At the DFT (r2SCAN) level, MnCoP (P-62m) shows a maximum on-site magnetic moment of 3.15 μ_B and an absolute value of the spin polarization at EF of 49 %.

According to DFT (r2SCAN), U2BN (Cmcm) has a maximum on-site magnetic moment of 1.62 μ_B, a magnetization of 0.00 T, an absolute value of the spin polarization at EF of 0.0 % and a min(E_non-FM) − EFM of -7 meV per magnetic atom.